| compound | symmetry | system | theory | remark | result |
|---|---|---|---|---|---|
| ScPS | P4/nmm | on the lattice of ScAsS | DFT (r2SCAN) | doubtful | lowest optical phonon at the zone centre (negative if imaginary) -440.5 cm⁻¹ |
| YWN3 | Pm | - | AM05 | - | hole mass (harmonic mean over directions) 0.349 m_e |
| Hf2Bi | I4/mmm | - | PET-MAD-S 1.6 (machine-learned potential) | - | lowest optical phonon at the zone centre (negative if imaginary) 44.55 cm⁻¹ |
| BaLaZn2Ge2 | P-3m1 | - | DFT (r2SCAN) | - | volume 25.3 Å³/atom |
| BaIrSiO6 | P312 | +2% uniaxial strain along [11-20] | SevenNet-l3i5 (machine-learned potential) | without LO-TO splitting | top optical phonon 695 cm-1 |
| HfPd5 | Cmmm | - | hybrid DFT (HSE06) | - | density of states within about 0.2 eV of the Fermi level 0.237 states/eV per atom |
| Ti2PtNiGe2 | R3m | - | AM05 | doubtful | mean electronic relative permittivity 21.22; long-wavelength refractive index (mean over directions) 4.607 |
| Ba10SrLa | I4/mmm | - | DFT (r2SCAN) | - | volume 60.9 Å³/atom |